Calculated properties

compound, symmetry, functional, remark, result
AuMgCu2, P4/mmm, PET-OMAD-S (machine-learned potential), -, elastic stiffness constant C44 65.60 GPa; VRH Poisson's ratio 0.321; polycrystalline longitudinal elastic wave velocity vl 4.227 km s⁻¹; shear sound speed (polycrystalline) 2.171 km s⁻¹; ΘD (elastic) 299.7 K
WTiSi3C5, P3m1, SevenNet-l3i5 (machine-learned potential), -, elastic stiffness constant C44 34.19 GPa; VRH Poisson's ratio 0.352; polycrystalline longitudinal elastic wave velocity vl 7.201 km s⁻¹; shear sound speed (polycrystalline) 3.437 km s⁻¹; ΘD (elastic) 509.7 K
PdIrGe, P63mc, PET-OMat-S (machine-learned potential), -, elastic stiffness constant C44 48.65 GPa; VRH Poisson's ratio 0.374; polycrystalline longitudinal elastic wave velocity vl 4.184 km s⁻¹; shear sound speed (polycrystalline) 1.875 km s⁻¹; ΘD (elastic) 252.5 K
CaZnPtGe2, I-4m2, PET-OMAD-S (machine-learned potential), doubtful: the cell is unstable against strain in DFT, elastic stiffness constant C44 31.31 GPa; VRH Poisson's ratio 0.352
CdHg3ZnS5, R3m, Stillinger-Weber (force field), -, elastic stiffness constant C44 25.94 GPa; VRH Poisson's ratio 0.325; polycrystalline longitudinal elastic wave velocity vl 4.177 km s⁻¹; shear sound speed (polycrystalline) 2.128 km s⁻¹; ΘD (elastic) 246.5 K
BeNa2SnS4, I-4, PET-OMat-S (machine-learned potential), -, elastic stiffness constant C44 23.96 GPa; VRH Poisson's ratio 0.308; polycrystalline longitudinal elastic wave velocity vl 4.532 km s⁻¹; shear sound speed (polycrystalline) 2.385 km s⁻¹; ΘD (elastic) 278.6 K
Ga2AlBSb4, I-42m, PET-OMAD-S (machine-learned potential), -, elastic stiffness constant C44 41.41 GPa; VRH Poisson's ratio 0.274; empirically predicted hardness HV 4.626 GPa; polycrystalline longitudinal elastic wave velocity vl 4.271 km s⁻¹; shear sound speed (polycrystalline) 2.381 km s⁻¹; ΘD (elastic) 268.1 K
Ca2Sc2Si2O, I4/mmm, DFT (PBEsol), -, elastic stiffness constant C44 40.96 GPa; VRH Poisson's ratio 0.213; polycrystalline longitudinal elastic wave velocity vl 7.115 km s⁻¹; shear sound speed (polycrystalline) 4.298 km s⁻¹; ΘD (elastic) 521.6 K
RbNaMg2Bi2, P4mm, SG4, -, elastic stiffness constant C44 5.08 GPa; VRH Poisson's ratio 0.266; polycrystalline longitudinal elastic wave velocity vl 2.430 km s⁻¹; shear sound speed (polycrystalline) 1.372 km s⁻¹; ΘD (elastic) 141.6 K
CsNa2I3, P-3m1, PET-OMAD-S (machine-learned potential), -, elastic stiffness constant C44 9.53 GPa; VRH Poisson's ratio 0.297; polycrystalline longitudinal elastic wave velocity vl 2.320 km s⁻¹; shear sound speed (polycrystalline) 1.247 km s⁻¹; ΘD (elastic) 121.9 K
NaSr2RbCl6, R3, PET-OMAD-S (machine-learned potential), -, elastic stiffness constant C44 13.72 GPa; VRH Poisson's ratio 0.299; polycrystalline longitudinal elastic wave velocity vl 3.603 km s⁻¹; shear sound speed (polycrystalline) 1.928 km s⁻¹; ΘD (elastic) 203.4 K
Sn2Ge3, R3m, PET-OMAD-S (machine-learned potential), -, elastic stiffness constant C44 22.23 GPa; VRH Poisson's ratio 0.289; empirically predicted hardness HV 3.827 GPa; polycrystalline longitudinal elastic wave velocity vl 3.933 km s⁻¹; shear sound speed (polycrystalline) 2.143 km s⁻¹; ΘD (elastic) 236.1 K
Ta4VN5, P-6m2, SevenNet-l3i5 (machine-learned potential), -, elastic stiffness constant C44 36.26 GPa; VRH Poisson's ratio 0.370; polycrystalline longitudinal elastic wave velocity vl 5.954 km s⁻¹; shear sound speed (polycrystalline) 2.701 km s⁻¹; ΘD (elastic) 410.8 K
Ag2Cu5Al, I4/mmm, MACE-MPA-0 (machine-learned potential), -, elastic stiffness constant C44 69.98 GPa; VRH Poisson's ratio 0.343; polycrystalline longitudinal elastic wave velocity vl 4.542 km s⁻¹; shear sound speed (polycrystalline) 2.223 km s⁻¹; ΘD (elastic) 309.7 K
CaMoN2, P63/mmc, PET-MAD-S 1.6 (machine-learned potential), -, elastic stiffness constant C44 155.4 GPa; VRH Poisson's ratio 0.215; polycrystalline longitudinal elastic wave velocity vl 8.390 km s⁻¹; shear sound speed (polycrystalline) 5.053 km s⁻¹; ΘD (elastic) 742.3 K
Mg3ZrRh4, P4/mmm, MACE-MPA-0 (machine-learned potential), -, elastic stiffness constant C44 72.42 GPa; VRH Poisson's ratio 0.293; polycrystalline longitudinal elastic wave velocity vl 5.313 km s⁻¹; shear sound speed (polycrystalline) 2.876 km s⁻¹; ΘD (elastic) 380.9 K